r²SCAN+rVV10 gives the etch step (*Si)SiH2(OH) + HF(g) → *SiH + SiH2F(OH)(g) (HF breaking the last Si-Si back bond) on Si(111) capped by a monolayer of H, one on each topmost Si (1.15 nm^2 surface supercell) (remark: not checked against measurements) an E_ads of the reactant prior to reaction (more negative = stronger binding) of -0.43 eV, an overall reaction energy, separated reactants to separated products of -1.30 eV, a reaction energy before product desorption, relative to the separated reactants of -1.48 eV and a desorption energy of the volatile product of 0.18 eV. RPBE//r²SCAN+rVV10 gives the reaction GeH3SiH3(g) + H* → SiH3* + GeH4(g) (exchange with a surface group; the two bonds swap partners) at a surface Ge atom next to Ge on H/Si(001)-(2×1) surface (slab area 2.36 nm² per cell) (remark: not checked against measurements) an E(pre-reaction complex) − E(surface) − E(gas-phase reactant) of 0.39 eV, an overall reaction energy ΔE (isolated reactants → isolated products) of -0.10 eV, a ΔE (separated reactants → adsorbed products, before desorption) of 0.13 eV and an E_des of the gas-phase product of -0.23 eV. HSE06-D3(BJ)//r²SCAN+rVV10 with a ωB97M-V cluster correction gives the etch step (*O)3Si(SH) + HCl(g) → (*O)3SiCl + H2S(g) (HCl replacing SH) on SiO2(101) surface in the α-cristobalite phase with a silanol number of 4.9 OH/nm² (single silanols) (supercell cross-section 1.63 nm²) (remark: not checked against measurements) an E_ads = E(surface + reactant) − E(surface) − E(reactant) of -0.29 eV, an overall reaction energy (isolated reactants to isolated products) of -0.27 eV, an energy of the adsorbed products relative to the separated reactants of -0.73 eV and a desorption energy E_des of the volatile product of 0.46 eV. HSE06-D3(BJ)//r²SCAN+rVV10 with a CCSD(T) cluster correction gives the reaction BH3(g) → BH2* + H* (dissociative adsorption) at two bonded surface atoms (bare Ge and bare Ge) on H-covered Ge(110) surface, apart from the reacting sites (periodic surface cell, 1.36 nm²) (remark: not checked against measurements) an adsorption energy before reaction, E(adsorbed) − E(separated) of -1.02 eV and a reaction energy ΔE, separated reactants → product of -1.39 eV.